Simulation summary

## LuKRbF5 (C2/m)
r2SCAN+rVV10 results
formation energy: -3.74 eV per atom

## orthorhombic SiS2 (Ibam)
r2SCAN+rVV10 results
theoretical Kane energy of the transition across the least direct gap: 0.02 eV

## Ba2BiVO6 (Cmc21)
r2SCAN results
density: 5.56 g/cm³
energy above competing phases: 44 meV/atom
cohesive energy: 5.45 eV/atom

## Rb2KSbCl6 (Fm-3m)
HSE06 results
theoretical band gap: 4.20 eV

## SnRhTiLi (F-43m)
r2SCAN results
net magnetic moment: 0.00 μB per atom

## PdAsS (Pca21)
PBEsol results
net magnetic moment: 0.00 μB per atom

## NbHfCS2 (P3m1)
r2SCAN results
spin polarisation of the current, negative for the minority spin: 0.0 %
lowest plasma frequency of any direction: 1.01 eV
highest plasma frequency of any direction: 4.66 eV
resistivity times mean free path: 20.2 10⁻¹⁶ Ω m²
resistivity times mean free path, along the best axis: 13.8 10⁻¹⁶ Ω m²
resistivity times mean free path, along the worst axis: 285.0 10⁻¹⁶ Ω m²

## TaSbO4 (P21/c)
r2SCAN results
static dielectric constant: 16.9

## sodium antimonite (C2/c)
r2SCAN with independent particles and HSE06's gap, at 589 nm results
birefringence at 589 nm, if that lies below the direct gap: 0.236
refractive index at 589 nm, if that lies below the direct gap: 2.14

## Zr2PN (P63/mmc)
PET-OMAD results
rise of pressure for each kelvin at fixed volume and 300 K by a learned potential: 4.28 MPa/K

## AlLuGeO5 (Pbam)
r2SCAN results
volume: 10.3 Å³ per atom

## HgHfB2O6 (R-3), temperature: 300
Boltzmann equation in PET-MAD (on a structure that the potential relaxed and DFT didn't) results
mean lattice thermal conductivity at 300 K by the Boltzmann equation in a learned potential: 3.90 W/(m K)
lattice thermal conductivity in its best direction at 300 K by the Boltzmann equation in a learned potential: 4.30 W/(m K)
lattice thermal conductivity in its worst direction at 300 K by the Boltzmann equation in a learned potential: 3.10 W/(m K)
ratio of the best direction's lattice thermal conductivity to the worst's at 300 K by the Boltzmann equation in a learned potential: 1.42
mean lattice thermal conductivity with one isotope of each element at 300 K by the Boltzmann equation in a learned potential: 4.00 W/(m K)
mean width of the phonons, as a share of their frequency, at 300 K by the Boltzmann equation in a learned potential: 2.2 %

## Zn3HgSe4 (Pmm2)
r2SCAN+rVV10 results
volume: 23.9 Å³ per atom

## Pb5I2F8 (R3m)
r2SCAN results
electronic permittivity: 4.42

## K3LuV2O8 (P-3m1)
r2SCAN results
electronic permittivity: 3.22
lowest optical vibration at Γ: 35 cm⁻¹
highest vibration at Γ, with the longitudinal shift: 1011 cm⁻¹

## BeNiF6 (R-3)
HSE06 results
volume: 9.4 Å³ per atom

## CdHgO2 (C2/m)
r2SCAN+D4 results
density-of-states mass of the electrons: 0.54 mₑ
electrons' least distance to the next band, among the states near their edge: 3.74 eV
electron mass in the lightest direction: 0.29 mₑ
electron mass in the heaviest direction: 1.04 mₑ
electrons' distance to the next band at their edge: 3.89 eV
density-of-states mass of the holes: 2.69 mₑ

## TaHfTe (P4/nmm)
r2SCAN results
spin polarisation of the current, negative for the minority spin: 0.0 %
lowest plasma frequency of any direction: 1.64 eV
highest plasma frequency of any direction: 3.54 eV
resistivity times mean free path: 21.1 10⁻¹⁶ Ω m²
resistivity times mean free path, along the best axis: 15.7 10⁻¹⁶ Ω m²
resistivity times mean free path, along the worst axis: 67.9 10⁻¹⁶ Ω m²

## BiCH3Cl2 (Cm)
optB86b-vdW results
net magnetic moment: 0.00 μB per atom

## Zn2MgCaSi2 (P-6m2)
phonons alone in r2SCAN, at 300 K results
mean free path of electrons at 300 K in r2SCAN: 6.6 nm

## Li3NbO4 (P63mc)
r2SCAN results
density: 3.32 g/cm³
energy above competing phases: 20 meV/atom
cohesive energy: 5.42 eV/atom

## In2Ba3N4 (Pnna)
a learned potential, harmonic, on a structure that the potential relaxed and DFT didn't results
lowest optical phonon at Γ (negative if imaginary) by a learned potential: 24 cm⁻¹
highest phonon at Γ without the LO shift by a learned potential: 550 cm⁻¹
lowest phonon among the waves that double the cell (negative if imaginary) by a learned potential: 23 cm⁻¹
most imaginary phonon (negative, or 0 if there is none) by a learned potential: 0 cm⁻¹
top of the phonon spectrum by a learned potential: 579 cm⁻¹
mean phonon frequency by a learned potential: 229 cm⁻¹

## half-Heusler MgLiSb
HSE06 results
net magnetic moment: 0.00 μB per atom

## TiZrSb (P4/nmm)
PBEsol results
phonon-limited resistivity at 300 K along the best direction: 20.23 μΩ cm
ratio of the highest to the lowest resistivity by direction: 2.80
resistivity at 300 K of a square wire 8 nm wide: 37.1 μΩ cm